DFT results

Compound  Method  Remark  Minimum bond length from adsorbed-species fluorine to surface molybdenum [Å]  Minimum bond length from adsorbed-species carbon to surface molybdenum [Å]  Adsorbate F–C bond length [Å]
CF2* on Mo(110)  rev-vdW-DF2  some starts fell apart, so it may be short-lived  2.41  2.07  1.42